Calculated properties

Compound; Case; Functional; Remark; Reaction energy of the conversion [eV]
(110) face of rutile TiO2 without adsorbates; reaction Ti* + 2 BF3(g) → [2 B in Ti's place, with 2 F adsorbed]* + TiF4(g) at a top Ti atom (originally bonded to 5 O), in-plane supercell area: 1.15 nm2; r²SCAN+rVV10; "not checked against measurements; sensitive to the slab's thickness; the new atom lies far from the old one's site"; -1.25